Simulation summary

With r2SCAN+SOC, we obtain for a gold-for-copper substitution in CuCaP (space group P63/mmc, #194) (substitution level 1/8) (remark: doubtful: the average over energy may be far from the value at the Fermi level itself, and can even change the other way) a density of states N(E) averaged over approximately EF ± 0.4 eV of 0.169 states/eV per atom.
Calculations on layered TiLiO2 with PBEsol yield a density of states N(E) averaged over approximately EF ± 0.4 eV of 0.400 states/eV per atom.
Calculations on an arsenic-for-nitrogen substitution (next to 4 Hf and 2 Ti) in ordered Hf0.5Ti0.5N (space group P4/mmm, #123) (5% As substitution) with PBEsol yield a density of states N(E) averaged over approximately EF ± 0.4 eV of 0.414 states/eV per atom.
With LDA, we obtain for a neutral vacant aluminum site (next to 8 Al and 4 Co) in Al5Co (space group P2/m, #10) (36 atoms per supercell) a density of states N(E) averaged over approximately EF ± 0.4 eV of 0.440 states/eV per atom.
Calculations on an ultrathin sheet of Sn2Ge2Se7O with PW91 yield a density of states N(E) averaged over approximately EF ± 0.4 eV of 0.187 states/eV per atom.
With PBE, we obtain for neutral oxygen at an interstitial site in WZrCS (space group P-6m2, #187) (32 atoms per supercell) a density of states N(E) averaged over approximately EF ± 0.4 eV of 0.372 states/eV per atom.
Calculations on GaInSb2 (space group Cm) with PBEsol yield a density of states N(E) averaged over approximately EF ± 0.4 eV of 0.409 states/eV per atom.
With LDA, we obtain for a neutral Al-on-Co antisite (6-fold site) in Co2Al5 (space group P63/mmc) (28-atom cell) a density of states N(E) averaged over approximately EF ± 0.4 eV of 0.331 states/eV per atom.
With rSCAN, we obtain for Pt4SiGe3 (space group I4mm) a density of states N(E) averaged over approximately EF ± 0.4 eV of 0.185 states/eV per atom.
With r²SCAN, we obtain for a silver-for-calcium substitution in Zn2CaSb2 (space group P-3m1, #164) (substitution level 1/6) a density of states N(E) averaged over approximately EF ± 0.4 eV of 0.123 states/eV per atom.
With LDA, we obtain for a neutral Au vacancy (site 4 of 4) in Au3Ag (space group R-3m) (32-atom cell) (remark: doubtful) a density of states N(E) averaged over approximately EF ± 0.4 eV of 0.344 states/eV per atom.
Calculations on a tungsten-for-zirconium substitution in D023 zirconium trialuminide (25% W substitution) with TPSS yield a density of states N(E) averaged over approximately EF ± 0.4 eV of 0.352 states/eV per atom.
Calculations on ordered Ge0.125Si0.875 (space group R3, #146) ((0001) biaxial strain ε = -1.5% (a {111} plane of the underlying cubic structure)) with GFN1-xTB (tight binding) yield a density of states N(E) averaged over approximately EF ± 0.4 eV of 0.291 states/eV per atom.
Calculations on Al2Ni4CoSi3 (space group Amm2, #38) with LAK yield a density of states N(E) averaged over approximately EF ± 0.4 eV of 0.373 states/eV per atom.
With optB88-vdW, we obtain for a tungsten-for-zirconium substitution in CrB-type NiZr (substitution level 1/12) a density of states N(E) averaged over approximately EF ± 0.4 eV of 0.887 states/eV per atom.
With TPSS, we obtain for ferrite (iron) a density of states N(E) averaged over approximately EF ± 0.4 eV of 0.902 states/eV per atom, a spin polarization near the Fermi level of 35.49 % and a maximum site-projected spin moment of 2.136 Bohr magnetons. In the lab, Fe (Im-3m) shows an ordered moment of 2.2 μB (for Fe, polarized neutron diffraction).
Calculations on a neutral Mo-on-S antisite (next to 2 Mo and 1 W) in TaWMo2S8 (space group Pmm2) (24-atom cell) with rVV10 yield a density of states N(E) averaged over approximately EF ± 0.4 eV of 0.310 states/eV per atom.
With PBEsol, we obtain for a nitrogen-for-carbon substitution (site 1 of 2) in Si2CGe (space group Cm, #8) (12.5% N substitution) a density of states N(E) averaged over approximately EF ± 0.4 eV of 0.124 states/eV per atom.
Calculations on a palladium-for-silver substitution in Al3Ag (space group Cmmm, #65) (substitution level 1/8) with r2SCAN+rVV10 yield a density of states N(E) averaged over approximately EF ± 0.4 eV of 0.351 states/eV per atom.
With RPBE, we obtain for ordered InP0.5Sb0.5 (space group R-3m, #166) a density of states N(E) averaged over approximately EF ± 0.4 eV of 0.437 states/eV per atom.
Calculations on TaMoS2Se2 (space group P-6m2) with LAK (remark: doubtful) yield a density of states N(E) averaged over approximately EF ± 0.4 eV of 0.375 states/eV per atom.
With PBEsol, we obtain for ZrZn4P2As2 (space group P4/mmm, #123) a density of states N(E) averaged over approximately EF ± 0.4 eV of 0.177 states/eV per atom, a Voigt–Reuss–Hill shear modulus of 36.59 GPa, an E_VRH of 96.00 GPa, a second-order elastic constant C11 of 143.3 GPa, a second-order elastic constant C12 of 49.76 GPa and a second-order elastic constant C13 of 52.18 GPa.
With LDA, we obtain for InAg3O2 (space group R-3m) a density of states N(E) averaged over approximately EF ± 0.4 eV of 0.112 states/eV per atom.
With PBE, we obtain for a neutral vacant germanium site (next to 4 Si) in SnSi2Ge3 (space group P3m1, #156) (24 atoms per supercell) a density of states N(E) averaged over approximately EF ± 0.4 eV of 0.230 states/eV per atom.
Calculations on a neutral vacant beryllium site (site 1 of 3) in CuBe3 (space group C2/m, #12) (24 atoms per supercell) with PBEsol yield a density of states N(E) averaged over approximately EF ± 0.4 eV of 0.165 states/eV per atom.
Calculations on Al2NAs (space group P3m1, #156) with RPBE yield a density of states N(E) averaged over approximately EF ± 0.4 eV of 0.108 states/eV per atom.
Calculations on a zinc-for-tin substitution in NiAs-type SnAu (substitution level 1/16) with PBE yield a density of states N(E) averaged over approximately EF ± 0.4 eV of 0.344 states/eV per atom.
With PBEsol, we obtain for MgZn2-type Re2Zr a density of states N(E) averaged over approximately EF ± 0.4 eV of 0.936 states/eV per atom.
With PBE, we obtain for Ti2Al3Si (space group Pm) a density of states N(E) averaged over approximately EF ± 0.4 eV of 0.602 states/eV per atom.
Calculations on a germanium-for-platinum substitution in PtLiF6 (space group R-3, #148) (substitution level 1/4) with PBE (remark: doubtful) yield a density of states N(E) averaged over approximately EF ± 0.4 eV of 0.617 states/eV per atom.
With PBEsol, we obtain for a germanium-for-aluminum substitution (next to 8 Al and 4 Ga) in ordered Ga0.25Al0.75 (space group Cmmm, #65) (substitution level 1/24) a density of states N(E) averaged over approximately EF ± 0.4 eV of 0.396 states/eV per atom.
Calculations on HfTaSe4 (space group P-6m2, #187) with PBE yield a density of states N(E) averaged over approximately EF ± 0.4 eV of 0.463 states/eV per atom.